quartz (silica) (P3₂21), Ga-H pair (Ga_Si–Hᵢ), charge +1, spin 1/2, about C1 symmetry, nucleus: Si with 4 O at 1.60 to 1.64 Å, 3.86 Å from the atom with the most spin by DD-PBE0 on HSE06 geometries (remark: HSE06, which gave the structure, may spread the hole too far; the isotropic part lacks core polarization) => isotropic hyperfine constant a(²⁹Si) 1.81 MHz, ²⁹Si anisotropic HFCC A_aniso (A∥ = A_iso + 2A_aniso) -0.41 MHz